HSE gives Na2LiSi2B6 (space group P-3m1, No. 164) a calculated direct band gap of 2.05 eV.
HSE predicts that Mg2Hf3Se8 (space group P2_13, No. 198) has a calculated direct band gap of 1.84 eV.
HSE predicts that Ga2SiO5 (space group P21/m) has a calculated direct band gap of 5.71 eV and a mass density of 4.30 g/cc.
r²SCAN predicts that TlSrPb3V3O12 (space group P-1) has a calculated direct band gap of 3.00 eV.
HSE gives NaBa2AlO4 (space group P213) a calculated direct band gap of 4.35 eV, a mass density of 4.68 g/cc and an energy above the convex hull of competing phases of 36 meV atom⁻¹.
HSE06+D3 gives Pr2SeS2 (space group Pnma, No. 62) (remark: 4f levels left out) a calculated direct band gap of 1.11 eV and a calculated band gap in the presence of spin-orbit coupling of 1.04 eV.
HSE gives InGaSeS2 (space group P-3m1) a calculated direct band gap of 1.95 eV.
HSE06+D3 gives B3AsP2 (space group Cc, No. 9) a calculated direct band gap of 2.59 eV, a calculated band gap in the presence of spin-orbit coupling of 1.82 eV, a mass density of 3.95 g/cc and an energy above the convex hull of competing phases of 5 meV atom⁻¹.
HSE gives La2MgHfO6 (space group P21/c) a calculated direct band gap of 6.19 eV, a mass density of 7.29 g/cc and an energy above the convex hull of competing phases of 14 meV atom⁻¹.
HSE predicts that Cu2AlO2(BO3) ludwigite has a calculated direct band gap of 3.90 eV, a mass density of 4.91 g/cc and an energy above the convex hull of competing phases of 30 meV atom⁻¹.
HSE predicts that Cs2CaZrO4 (space group P2/c) has a calculated direct band gap of 4.00 eV.
HSE predicts that MgBe4TeSe4 (space group P2_1, No. 4) has a calculated direct band gap of 4.10 eV and a calculated band gap in the presence of spin-orbit coupling of 3.74 eV.